Relaxed structures from a DFT study of interstitial N near the interface of SiO2 on Si3N4

They can include metastable forms and reference structures, such as a clean host or a free molecule. Learned potentials proposed many of the starting structures, and made any amorphous part.

A periodic cell (H11N82O75Si97, charge +2, net moment 1 μB), relaxed in r2SCAN:
265
Lattice="11.3 0 0 0 11.3 0 0.0291 0.0511 25.4063" pbc="T T T"
O 6.351 10.126 0.111
Si 6.919 8.607 0.23
N 1.852 6.471 0.316
Si 3.263 9.731 0.287
O 10.552 10.576 0.333
O 9.004 5.941 0.383
N 10.774 7.86 0.423
Si 9.703 2.241 0.682
O 5.022 5.921 0.799
N 4.233 8.364 0.797
O 11.155 2.937 0.931
N 1.725 9.266 0.862
Si 1.22 1.999 1.05
Si 6.161 4.803 1.086
N 3.832 11.145 1.068
N 8.365 3.085 1.262
Si 3.534 3.821 1.3
Si 5.569 10.906 1.254
Si 10.063 6.616 1.399
N 6.328 1.033 1.588
O 2.621 2.528 1.666
N 5.139 3.507 1.715
N 6.681 7.952 1.819
N 9.336 0.869 1.854
Si 1.585 6.126 1.934
Si 10.682 11.112 1.89
N 11.264 5.5 1.968
Si 7.836 1.585 2.053
N 0.739 0.871 2.221
N 2.777 4.962 2.315
N 7.162 5.272 2.429
Si 5.084 8.41 2.35
Si 1.367 9.179 2.561
Si 5.581 2.149 2.697
Si 8.099 3.881 2.769
N 5.268 10.047 2.778
Si 7.459 6.915 2.933
N 9.214 7.094 2.901
N 11.05 9.763 2.876
Si 3.821 11.009 2.856
H 10.338 9.042 2.953
N 1.543 7.529 3.06
N 7.137 2.538 3.39
Si 11.052 4.593 3.408
H 3.709 6.849 3.442
N 2.454 10.168 3.499
N 4.374 1.249 3.609
N 0.954 3.413 3.723
N 9.566 3.827 3.69
N 4.465 7.477 3.672
Si 0.781 1.688 3.821
Si 2.456 4.229 3.82
H 9.769 1.7 4.057
N 10.565 1.279 4.507
Si 9.738 6.687 4.523
N 11.239 5.963 4.618
N 6.905 7.338 4.58
N 2.479 5.639 4.731
Si 1.41 6.891 4.696
N 2.034 1.131 4.898
N 3.526 3.51 4.955
Si 3.599 1.852 5.064
H 7.52 2.426 5.12
N 8.547 5.508 5.142
Si 5.312 7.196 5.13
Si 1.977 10.704 5.075
Si 9.143 3.962 5.405
N 0.451 10.41 5.737
Si 10.419 0.297 5.834
N 9.353 7.747 5.845
N 8.161 2.66 5.897
Si 3.379 4.948 5.939
Si 7.871 6.8 5.911
N 4.91 5.677 6.027
H 5.63 10.709 6.127
N 1.924 7.647 6.208
H 11.033 4.84 6.298
N 3.113 10.118 6.257
N 9.055 10.664 6.29
N 5.139 8.281 6.522
N 10.337 4.159 6.586
N 4.243 1.515 6.654
Si 3.42 8.485 6.775
Si 4.412 11.095 6.831
Si 9.413 9.053 6.876
N 10.876 0.811 7.398
N 2.375 5.07 7.397
Si 5.854 5.25 7.404
N 7.074 6.52 7.385
Si 0.531 10.632 7.443
Si 7.521 2.46 7.451
N 6.114 3.524 7.539
Si 1.91 6.719 7.716
N 7.795 9.132 7.735
Si 8.093 10.854 7.722
N 6.908 0.815 7.803
Si 6.414 8.111 7.788
Si 4.736 2.536 8.031
N 10.876 9.278 7.951
Si 10.324 3.753 8.204
N 3.245 7.625 8.303
N 1.746 0.216 8.397
N 0.64 3.105 8.393
Si 0.597 1.454 8.546
N 8.955 2.709 8.465
N 4.405 10.771 8.545
Si 2.045 3.981 8.681
N 4.97 5.461 8.864
N 0.659 6.913 8.919
N 3.305 2.913 8.973
Si 5.785 0.372 9.102
N 8.916 11.162 9.232
Si 0.338 8.558 9.261
Si 4.37 6.958 9.413
N 5.705 8.067 9.388
N 10.268 4.825 9.544
Si 2.891 10.811 9.466
Si 9.341 1.503 9.594
N 5.363 1.911 9.596
H 5.427 4.951 9.615
H 9.348 5.068 9.883
N 1.825 9.464 9.888
N 11.042 1.304 10.109
N 1.764 4.818 10.172
Si 0.289 5.711 10.16
N 6.466 10.634 10.245
Si 3.9 2.218 10.465
Si 5.828 9.121 10.686
Si 8.011 11.165 10.677
N 10.915 8.713 10.831
N 3.404 0.538 10.917
N 8.328 1.584 10.959
N 3.898 6.536 11.048
H 8.797 7.09 10.951
Si 2.973 5.035 11.341
Si 1.157 9.226 11.421
Si 11.224 0.707 11.624
N 4.303 9.277 11.554
N 3.706 3.458 11.729
Si 9.971 7.565 11.701
N 11.17 6.276 11.778
O 6.799 8.744 11.961
Si 3.712 7.789 12.229
N 0.792 10.717 12.249
Si 4.134 10.879 12.232
N 8.376 10.823 12.347
N 1.997 8.081 12.442
Si 8.67 1.25 12.568
N 10.361 1.554 12.807
O 2.252 5.463 12.762
Si 1.122 6.623 12.901
Si 7.02 9.988 13.011
N 5.69 11.15 12.999
O 5.421 4.824 13.065
N 9.568 8.23 13.237
Si 4.336 3.618 13.371
H 10.046 9.113 13.38
O 3.079 10.903 13.503
O 7.624 1.834 13.638
O 7.451 6.765 13.754
N 4.675 7.332 13.757
Si 1.498 10.722 13.819
O 5.046 2.263 13.856
Si 5.976 6.092 13.9
Si 6.179 1.16 14.015
O 0.943 3.091 14.222
Si 11.173 1.89 14.262
Si 8.348 7.987 14.413
O 0.669 6.843 14.46
O 0.745 0.569 14.623
N 7.301 9.394 14.613
O 3.336 3.892 14.66
O 1.24 9.414 14.694
O 10.044 2.152 15.347
Si 4.309 7.756 15.343
O 6.118 5.404 15.357
Si 1.262 7.989 15.445
O 6.41 0.52 15.486
Si 2.011 3.344 15.451
N 4.255 9.66 15.632
O 2.808 7.564 15.76
O 9.012 7.82 15.883
N 4.039 10.687 15.934
Si 7.236 10.493 16.037
O 2.247 1.911 16.23
O 1.293 4.39 16.49
O 5.365 7.482 16.507
O 10.315 5.827 16.849
Si 6.209 6.084 16.814
O 0.664 8.232 16.907
Si 10.093 1.995 16.953
Si 9.188 6.914 17.233
O 8.625 1.478 17.316
Si 1.594 0.922 17.404
O 11.29 1.01 17.367
O 7.678 6.313 17.412
O 6.335 10.069 17.369
O 1.866 10.584 17.423
Si 11.305 4.706 17.474
O 10.374 3.404 17.646
O 5.374 5.124 17.742
Si 1.129 9.269 18.107
O 4.668 2.764 18.317
O 7.246 3.326 18.608
O 9.596 7.646 18.619
O 4.345 0.125 18.742
O 2.247 1.557 18.732
Si 7.904 1.852 18.713
Si 5.737 3.913 18.744
O 11.042 9.792 18.744
Si 5.847 10.81 18.759
O 0.447 5.164 18.935
O 6.725 0.824 18.963
Si 3.818 1.631 19.118
O 2.042 8.41 19.154
Si 9.928 8.94 19.568
O 9.018 1.576 19.828
O 8.521 9.681 19.809
O 6.003 9.87 20.063
O 5.667 4.625 20.175
O 3.815 6.593 20.18
Si 0.701 4.997 20.531
Si 2.481 7.494 20.466
O 3.93 2.15 20.635
O 1.826 3.836 20.666
O 1.299 6.465 20.933
O 10.593 8.789 21.044
Si 7.369 9.875 20.958
Si 4.8 5.646 21.087
O 10.647 4.553 21.347
Si 8.959 1.022 21.357
Si 3.112 3.269 21.479
O 7.665 0.045 21.616
O 10.247 0.094 21.641
O 2.883 8.496 21.678
O 5.794 6.556 21.95
O 3.94 4.582 21.963
O 7.329 8.692 22.049
O 8.944 2.429 22.154
Si 10.856 9.986 22.151
O 1.136 10.288 22.36
Si 10.065 3.553 22.53
O 2.66 2.444 22.764
Si 6.838 7.369 22.877
Si 2.212 9.229 22.948
O 11.309 2.652 23.005
O 8.108 6.427 23.25
O 10.159 9.462 23.501
Si 1.436 2.912 23.677
O 1.479 4.597 23.735
O 9.414 4.331 23.79
O 1.309 8.154 23.768
O 3.721 6.534 23.98
O 3.259 9.833 24.04
N 6.155 7.755 24.393
Si 8.36 5.358 24.459
Si 2.581 5.488 24.551
H 9.617 1.767 24.733
O 1.565 1.849 24.896
O 6.946 4.757 25.024
Si 4.736 7.153 25.125
Si 10.005 9.26 25.092
O 3.399 4.221 25.157
Si 1.125 7.988 25.362
O 8.491 8.867 25.352

A periodic cell (H11N82O75Si97, charge +1), relaxed in r2SCAN:
265
Lattice="11.3 0 0 0 11.3 0 0.0291 0.0511 25.4063" pbc="T T T"
O 6.355 10.13 0.112
Si 6.925 8.61 0.23
N 1.856 6.474 0.321
Si 3.265 9.734 0.285
O 10.556 10.581 0.336
O 9.009 5.943 0.384
N 10.777 7.865 0.425
Si 9.706 2.245 0.685
O 5.029 5.926 0.804
N 4.237 8.368 0.797
O 11.158 2.94 0.932
N 1.728 9.27 0.864
Si 1.223 2.003 1.051
Si 6.167 4.807 1.09
N 3.836 11.148 1.065
N 8.37 3.09 1.269
Si 3.538 3.826 1.304
Si 5.572 10.911 1.254
Si 10.066 6.62 1.4
N 6.333 1.037 1.59
O 2.624 2.532 1.666
N 5.143 3.512 1.718
N 6.686 7.958 1.819
N 9.338 0.871 1.856
Si 1.589 6.13 1.938
Si 10.686 11.117 1.893
N 11.266 5.504 1.97
Si 7.84 1.59 2.058
N 0.742 0.876 2.222
N 2.78 4.965 2.317
N 7.168 5.276 2.433
Si 5.089 8.414 2.351
Si 1.371 9.183 2.563
Si 5.585 2.153 2.7
Si 8.105 3.886 2.778
N 5.27 10.053 2.777
Si 7.464 6.921 2.935
N 9.219 7.102 2.899
N 11.054 9.767 2.877
Si 3.823 11.015 2.856
H 10.342 9.046 2.954
N 1.545 7.534 3.062
N 7.14 2.542 3.394
Si 11.056 4.599 3.413
H 3.711 6.856 3.444
N 2.457 10.174 3.498
N 4.376 1.256 3.605
N 0.957 3.417 3.724
N 9.571 3.83 3.697
N 4.47 7.482 3.67
Si 0.784 1.692 3.825
Si 2.459 4.235 3.825
H 9.776 1.722 4.08
N 10.57 1.279 4.511
Si 9.744 6.696 4.523
N 11.243 5.969 4.618
N 6.91 7.347 4.576
N 2.484 5.648 4.729
Si 1.414 6.899 4.702
N 2.04 1.135 4.895
N 3.525 3.517 4.96
Si 3.603 1.857 5.065
H 7.532 2.431 5.135
N 8.55 5.518 5.134
Si 5.317 7.201 5.13
Si 1.982 10.708 5.079
Si 9.15 3.976 5.417
N 0.458 10.414 5.742
Si 10.427 0.303 5.845
N 9.361 7.756 5.843
N 8.178 2.667 5.906
Si 3.378 4.959 5.945
Si 7.878 6.81 5.908
N 4.915 5.68 6.019
H 5.642 10.714 6.106
N 1.924 7.658 6.207
N 3.126 10.122 6.245
H 11.025 4.87 6.326
N 9.064 10.667 6.294
N 5.145 8.285 6.517
N 4.257 1.516 6.642
N 10.331 4.184 6.606
Si 3.426 8.491 6.775
Si 4.428 11.096 6.821
Si 9.424 9.059 6.885
N 10.883 0.816 7.405
N 2.366 5.084 7.392
Si 5.861 5.253 7.397
N 7.08 6.525 7.376
Si 7.534 2.462 7.463
N 6.125 3.529 7.526
Si 0.536 10.636 7.453
Si 1.905 6.735 7.725
N 7.805 9.135 7.734
Si 8.105 10.862 7.732
N 6.916 0.818 7.794
Si 6.423 8.115 7.788
Si 4.744 2.542 8.02
N 10.88 9.284 7.963
Si 10.327 3.76 8.224
N 3.249 7.636 8.297
N 1.755 0.22 8.391
N 0.64 3.105 8.394
N 8.962 2.711 8.482
N 4.416 10.768 8.528
Si 0.6 1.453 8.566
Si 2.043 3.988 8.677
N 4.971 5.466 8.847
N 3.311 2.922 8.949
N 0.657 6.93 8.927
Si 5.79 0.372 9.096
N 8.922 11.175 9.237
Si 0.339 8.575 9.293
Si 4.374 6.963 9.409
N 5.717 8.063 9.376
Si 2.9 10.81 9.463
Si 9.351 1.51 9.623
N 5.371 1.918 9.576
N 10.271 4.839 9.555
H 5.412 4.949 9.602
H 9.353 5.062 9.913
N 1.821 9.478 9.898
N 11.053 1.3 10.129
N 1.762 4.829 10.158
Si 0.291 5.729 10.175
N 6.48 10.632 10.227
Si 3.904 2.224 10.446
Si 5.845 9.116 10.678
Si 8.018 11.168 10.686
N 3.429 0.541 10.878
N 10.922 8.725 10.863
N 8.336 1.585 10.985
N 3.9 6.536 11.026
H 8.798 7.111 11.001
Si 2.978 5.042 11.323
Si 1.173 9.242 11.453
N 4.321 9.268 11.52
Si 11.25 0.692 11.65
N 3.696 3.461 11.694
N 11.181 6.289 11.792
Si 9.974 7.581 11.751
O 6.83 8.74 11.938
Si 3.741 7.778 12.239
Si 4.162 10.871 12.191
N 0.826 10.728 12.281
N 8.399 10.808 12.341
N 2.022 8.074 12.436
Si 8.685 1.229 12.598
O 2.26 5.449 12.744
N 10.375 1.538 12.826
Si 1.147 6.621 12.914
O 5.41 4.827 13.02
Si 7.043 9.981 12.998
N 5.716 11.146 12.958
Si 4.327 3.629 13.341
N 9.542 8.211 13.294
O 3.085 10.914 13.405
H 10.201 8.92 13.606
O 7.632 1.785 13.676
N 4.663 7.317 13.72
O 5.046 2.266 13.76
O 7.405 6.771 13.82
Si 5.919 6.085 13.91
Si 1.558 10.699 13.89
Si 6.15 1.158 13.999
O 0.937 3.102 14.227
Si 11.201 1.872 14.278
O 0.697 6.816 14.47
Si 8.3 7.997 14.461
O 0.805 0.58 14.65
O 3.338 3.882 14.639
O 1.042 9.366 14.608
N 7.252 9.414 14.622
O 6.067 5.315 15.333
Si 4.339 7.961 15.292
O 10.059 2.122 15.352
Si 2.014 3.36 15.45
Si 1.296 7.999 15.433
O 6.282 0.545 15.492
N 4.564 9.713 15.502
N 3.622 10.537 15.6
O 2.84 7.629 15.698
Si 6.255 10.254 15.821
O 8.984 7.859 15.923
O 2.238 1.954 16.258
O 5.428 7.475 16.408
O 1.297 4.423 16.478
O 10.315 5.844 16.85
Si 6.185 6.061 16.757
O 0.698 8.226 16.906
Si 10.104 1.982 16.958
Si 9.158 6.901 17.233
O 8.642 1.45 17.321
Si 1.618 0.925 17.41
O 11.307 1.016 17.391
O 7.669 6.249 17.359
O 6.376 10.073 17.427
Si 11.305 4.716 17.457
O 1.859 10.596 17.509
O 10.374 3.411 17.624
O 5.364 5.146 17.752
Si 1.133 9.261 18.109
O 4.678 2.775 18.325
O 7.254 3.324 18.585
O 9.544 7.609 18.645
O 2.256 1.583 18.742
Si 7.906 1.844 18.698
Si 5.75 3.926 18.729
O 11.024 9.747 18.741
O 4.345 0.135 18.776
Si 5.841 10.824 18.785
O 0.443 5.154 18.933
O 6.724 0.833 19.003
Si 3.825 1.644 19.119
O 2.031 8.4 19.178
Si 9.911 8.911 19.565
O 9.014 1.592 19.833
O 8.52 9.679 19.824
O 5.999 9.879 20.091
O 5.688 4.624 20.175
O 3.821 6.587 20.182
Si 0.701 4.991 20.522
Si 2.483 7.484 20.466
O 3.942 2.16 20.643
O 1.823 3.832 20.68
O 1.304 6.452 20.942
Si 7.371 9.88 20.967
Si 4.813 5.641 21.077
O 10.578 8.772 21.05
Si 8.963 1.022 21.351
O 10.647 4.55 21.35
Si 3.12 3.272 21.479
O 7.676 0.044 21.635
O 10.253 0.093 21.635
O 2.892 8.475 21.691
O 3.948 4.586 21.963
O 5.799 6.553 21.954
O 7.333 8.697 22.064
Si 10.853 9.978 22.137
O 8.952 2.421 22.167
O 1.136 10.274 22.349
Si 10.069 3.55 22.53
O 2.673 2.454 22.773
Si 6.841 7.37 22.876
Si 2.213 9.221 22.943
O 11.314 2.654 23.012
O 8.112 6.428 23.255
O 10.166 9.469 23.502
Si 1.442 2.916 23.678
O 1.481 4.6 23.747
O 9.418 4.329 23.793
O 1.311 8.152 23.773
O 3.725 6.538 23.987
O 3.256 9.833 24.039
N 6.161 7.755 24.397
Si 8.365 5.358 24.46
Si 2.586 5.492 24.554
H 9.616 1.772 24.735
O 1.569 1.852 24.899
O 6.952 4.758 25.029
Si 4.742 7.157 25.128
Si 10.011 9.266 25.09
O 3.408 4.228 25.162
Si 1.128 7.991 25.365
O 8.497 8.874 25.357

A periodic cell (H11N82O75Si97, net moment 1 μB), relaxed in r2SCAN:
265
Lattice="11.3 0 0 0 11.3 0 0.0291 0.0511 25.4063" pbc="T T T"
O 6.3 10.15 0.137
Si 6.873 8.631 0.237
N 1.797 6.473 0.339
Si 3.215 9.736 0.311
O 10.51 10.592 0.318
O 8.999 5.895 0.371
N 10.72 7.866 0.419
Si 9.629 2.249 0.673
O 4.989 5.932 0.786
N 4.187 8.37 0.811
O 11.081 2.946 0.929
N 1.674 9.271 0.874
Si 1.152 2.017 1.058
Si 6.116 4.806 1.074
N 3.773 11.153 1.094
N 8.298 3.097 1.269
Si 3.474 3.834 1.326
Si 5.506 10.917 1.282
Si 10.01 6.62 1.404
N 6.26 1.046 1.614
O 2.552 2.543 1.678
N 5.084 3.519 1.723
N 9.258 0.868 1.817
N 6.628 7.972 1.823
Si 10.618 11.129 1.881
N 11.207 5.513 1.996
Si 1.529 6.137 1.961
Si 7.772 1.599 2.064
N 0.674 0.885 2.219
N 2.718 4.97 2.34
N 7.105 5.287 2.419
Si 5.029 8.419 2.37
Si 1.303 9.196 2.573
Si 5.516 2.164 2.725
Si 8.035 3.898 2.777
N 5.207 10.058 2.802
Si 7.389 6.928 2.943
N 9.146 7.111 2.891
H 10.267 9.053 2.942
N 10.979 9.771 2.85
Si 3.758 11.024 2.892
N 1.477 7.547 3.075
N 7.077 2.556 3.4
Si 10.977 4.623 3.447
H 3.604 6.902 3.457
N 2.383 10.186 3.514
N 4.309 1.27 3.644
N 0.875 3.433 3.741
N 9.485 3.854 3.714
N 4.393 7.487 3.68
Si 0.704 1.703 3.829
Si 2.382 4.247 3.853
H 9.715 1.875 4.061
N 10.452 1.298 4.436
Si 9.65 6.725 4.529
N 11.156 6.006 4.638
N 6.807 7.371 4.573
N 2.408 5.67 4.742
Si 1.339 6.925 4.727
N 1.954 1.149 4.905
N 3.431 3.527 4.999
Si 3.52 1.864 5.118
N 8.44 5.553 5.114
Si 1.882 10.722 5.094
H 7.372 2.469 5.198
Si 5.224 7.204 5.154
Si 9.012 4.007 5.428
N 0.309 10.428 5.652
Si 10.259 0.329 5.767
N 9.236 7.795 5.82
Si 7.771 6.838 5.911
N 8.024 2.718 5.952
Si 3.302 4.988 5.969
N 4.859 5.666 6.029
N 1.851 7.701 6.221
H 10.892 4.924 6.298
N 3.051 10.149 6.251
N 8.883 10.717 6.258
H 5.516 10.672 6.483
N 10.201 4.24 6.588
N 5.046 8.27 6.556
N 4.149 1.541 6.713
Si 3.341 8.53 6.811
Si 9.252 9.11 6.848
Si 4.239 11.138 7.012
N 10.725 0.869 7.298
N 2.284 5.177 7.386
N 6.997 6.556 7.394
Si 0.341 10.652 7.359
Si 7.442 2.495 7.548
Si 5.775 5.282 7.452
N 6.04 3.553 7.673
N 7.679 9.18 7.733
Si 1.822 6.799 7.751
Si 6.324 8.138 7.84
Si 7.966 10.917 7.759
N 6.772 0.882 7.936
N 10.716 9.292 7.876
N 1.615 0.218 8.146
Si 4.657 2.557 8.118
Si 10.244 3.789 8.192
N 0.586 3.169 8.259
Si 0.518 1.507 8.402
N 3.144 7.716 8.361
N 8.912 2.723 8.482
Si 1.948 4.075 8.645
N 4.173 10.843 8.746
N 3.256 3.105 8.919
N 4.884 5.566 8.872
N 0.537 6.938 8.911
Si 0.126 8.578 9.226
N 8.882 11.195 9.191
Si 5.642 0.374 9.266
N 10.167 4.872 9.516
Si 4.288 7.043 9.477
N 5.642 8.142 9.459
Si 2.53 10.965 9.467
Si 9.392 1.499 9.588
H 5.239 4.988 9.626
N 5.08 1.863 9.745
N 1.52 9.577 9.867
N 11.073 1.313 9.969
H 9.366 4.732 10.114
N 1.676 4.855 10.175
Si 0.182 5.728 10.172
N 6.498 10.666 10.298
Si 3.553 2.314 10.455
N 2.38 1.014 10.698
Si 8.077 11.211 10.696
N 10.634 8.669 10.755
Si 5.989 9.126 10.818
N 8.435 1.62 10.989
N 3.847 6.51 11.09
H 8.619 6.93 11.091
Si 0.621 0.939 11.39
Si 2.876 5.051 11.386
Si 0.799 9.32 11.396
N 3.658 3.516 11.75
Si 9.817 7.489 11.719
N 10.998 6.181 11.792
O 7.21 8.758 11.871
N 4.674 9.091 11.927
N 1.516 8.05 12.319
N 0.842 10.728 12.276
N 8.743 10.818 12.262
Si 4.086 7.543 12.443
Si 9.079 1.24 12.513
N 10.782 1.698 12.603
O 2.139 5.47 12.784
Si 0.934 6.541 12.927
O 5.746 4.638 13.01
N 2.66 8.394 12.966
Si 7.501 9.935 13.012
N 6.122 11.026 13.053
Si 4.556 3.524 13.282
N 9.639 8.156 13.294
Si 4.63 10.191 13.313
H 10.235 8.962 13.453
O 3.284 11.094 13.483
O 5.343 2.166 13.608
O 8.015 1.691 13.684
N 4.907 6.949 13.837
Si 1.716 10.697 13.765
O 7.639 6.648 13.931
Si 6.504 1.123 13.968
Si 6.21 5.842 13.998
Si 0.167 1.925 14.135
O 1.204 3.157 14.232
O 1.034 0.629 14.546
O 0.77 6.858 14.524
Si 8.498 7.921 14.543
O 3.636 3.785 14.638
N 7.603 9.394 14.652
O 1.318 9.477 14.757
N 4.878 9.505 14.909
O 10.299 2.155 15.21
Si 4.576 7.868 15.268
Si 2.284 3.32 15.447
O 6.364 5.103 15.432
Si 1.511 8.014 15.428
O 6.422 0.501 15.484
Si 6.315 10.158 15.633
O 3.053 7.602 15.712
O 9.202 7.764 15.987
O 2.462 1.891 16.255
O 5.636 7.361 16.411
O 1.595 4.393 16.502
Si 10.301 1.963 16.806
O 10.517 5.745 16.844
Si 6.391 5.965 16.8
O 0.893 8.17 16.913
O 0.134 0.906 17.241
O 8.8 1.545 17.163
O 6.198 9.93 17.247
Si 9.366 6.792 17.27
Si 1.742 0.869 17.357
Si 0.26 4.656 17.43
O 7.871 6.155 17.428
O 2.037 10.545 17.463
O 10.682 3.317 17.569
O 5.513 5.122 17.817
Si 1.281 9.228 18.093
O 4.728 2.764 18.389
Si 8.02 1.77 18.548
O 7.322 3.233 18.612
Si 5.88 10.746 18.618
O 6.884 0.679 18.701
O 2.299 1.537 18.732
O 9.765 7.502 18.683
O 11.162 9.705 18.73
O 4.425 0.136 18.775
Si 5.841 3.877 18.777
O 0.613 5.12 18.923
Si 3.862 1.616 19.141
O 2.15 8.39 19.208
Si 10.053 8.851 19.551
O 9.102 1.475 19.704
O 8.624 9.567 19.778
O 6.088 9.812 19.932
O 5.767 4.565 20.232
O 3.868 6.534 20.223
Si 0.763 4.974 20.521
Si 2.546 7.457 20.494
O 3.943 2.093 20.683
O 1.857 3.797 20.728
Si 7.423 9.824 20.855
O 1.352 6.435 20.961
Si 4.86 5.582 21.107
O 10.676 8.753 21.058
Si 9.004 0.984 21.242
O 10.673 4.55 21.305
Si 3.147 3.224 21.518
O 7.707 11.31 21.493
O 10.283 0.073 21.616
O 2.923 8.451 21.731
O 8.969 2.408 22.022
O 3.998 4.525 21.993
O 5.814 6.516 21.992
O 7.31 8.694 22.012
Si 10.882 9.968 22.142
O 1.158 10.278 22.379
Si 10.05 3.546 22.461
O 2.665 2.437 22.82
Si 6.83 7.396 22.879
O 11.286 2.663 22.995
Si 2.218 9.205 22.964
O 8.111 6.482 23.287
O 10.149 9.466 23.49
Si 1.408 2.921 23.679
O 9.335 4.312 23.703
O 1.449 4.606 23.741
O 1.289 8.148 23.784
O 3.674 6.545 23.995
O 3.242 9.828 24.067
Si 8.334 5.352 24.44
N 6.115 7.789 24.388
Si 2.537 5.501 24.57
H 9.54 1.806 24.711
O 1.503 1.864 24.908
O 6.911 4.767 25.011
Si 4.701 7.173 25.124
Si 9.965 9.273 25.079
O 3.351 4.237 25.183
O 8.444 8.894 25.341
Si 1.077 7.992 25.375
